DFT results

compound  space group  system  functional  remark  result
trigonal Fe<sub>2</sub>CaBa<sub>3</sub>Se<sub>9</sub>  P3m1, No. 156  -  PBEsol+SOC  not the ground state  electronic density of states near the Fermi level (within about 0.4 eV) 0.708 states/eV per atom; largest on-site spin moment 2.699 μ_B; maximum magnitude of the site-projected orbital moment 0.112 μ_B
monoclinic Sc<sub>2</sub>AsSe  C2/m, No. 12  -  r2SCAN  -  average volume per atom 20.4 Å3/atom
orthorhombic Al<sub>3</sub>B<sub>2</sub>As<sub>5</sub>  Imm2, No. 44  -  HSE06  -  unit-cell edge length a 3.714 angstrom; b lattice parameter 18.69 angstrom; c-axis length 5.437 angstrom; volumetric mass density 4.199 g/cm^3; mean nearest-neighbour distance 2.208 angstrom; shortest As–X distance (X in the first shell) 2.090 angstrom
antiperovskite PbSr<sub>3</sub>O  Pm-3m, No. 221  +2% biaxial strain parallel to (110)  vdW-DF2  -  lowest zone-center optical phonon frequency (negative if imaginary) 50.37 1/cm
orthorhombic B<sub>4</sub>PAsSb<sub>2</sub>  Pmm2, No. 25  -  mTASK  -  CBM effective mass 0.31 m₀
monoclinic YLaNa<sub>2</sub>Se<sub>4</sub>  P2/m, No. 10  -  r²SCAN0  -  calculated band gap 3.78 eV
orthorhombic ZnSnSeTe  Pmn2<sub>1</sub>, No. 31  -  r²SCAN+rVV10  without LO-TO splitting  highest Γ-point phonon frequency 249 1/cm
tetragonal MoWCdSrO<sub>8</sub>  I-4, No. 82  -  HSE06  -  volumetric mass density 6.160 g/cm^3; mean nearest-neighbour distance 1.891 angstrom; unit-cell edge length a 5.331 angstrom; c-axis length 11.53 angstrom; ⟨d⟩ from the Cd site to its 8 NNs 2.484 angstrom